First-principles data

Task: estimate the r2SCAN result for Sn$_{4}$N$_{5}$ (space group C2/m).
Answer: mean distance from the Sn site to its 6 nearest neighbours 2.270 Å

Task: estimate the r²SCAN+rVV10 result for SnZrSe$_{3}$Te (space group Pm).
Answer: mean distance from the Sn site to its 6 nearest neighbours 2.781 Å

Q: What does r²SCAN+D3(BJ) give for SnSSe (space group C2/m)?
A: The mean distance from the Sn site to its 6 nearest neighbours is 2.641 Å.

Q: What does HSE06 give for Hg$_{3}$SnSe$_{2}$Br$_{6}$ (space group C2/m)?
A: The mean distance from the Sn site to its 6 nearest neighbours is 2.621 Å.

Q: What does r2SCAN give for CdSnSi$_{2}$O$_{7}$ (space group C2)?
A: The mean distance from the Sn site to its 6 nearest neighbours is 2.061 Å.

Q: What does rev-vdW-DF2 give for VSnSe$_{4}$ (space group C2/m)?
A: The mean distance from the Sn site to its 6 nearest neighbours is 2.756 Å.

Q: What does HSE06+D3 give for Hf$_{2}$Sn$_{2}$S$_{5}$Se$_{3}$ (space group Pm)?
A: The mean distance from the Sn site to its 6 nearest neighbours is 2.616 Å.

Q: What does r2SCAN give for NiSn (space group C2/m)?
A: The mean distance from the Sn site to its 6 nearest neighbours is 2.623 Å.

Q: What does PBEsol give for In2ZrSnF10 (space group C2/m)?
A: The mean distance from the Sn site to its 6 nearest neighbours is 1.994 Å.

Q: What does r²SCAN+rVV10 give for Ti2SnSe6 (space group C2/m)?
A: The mean distance from the Sn site to its 6 nearest neighbours is 2.688 Å.

Q: What does r²SCAN+rVV10 give for SnS$_{2}$O$_{8}$ (space group C2/m)?
A: The mean distance from the Sn site to its 6 nearest neighbours is 2.076 Å.

Q: What does PBEsol give for Sn$_{2}$S$_{2}$SeTe (space group P2$_{1}$/m)?
A: The mean distance from the Sn site to its 6 nearest neighbours is 2.711 Å.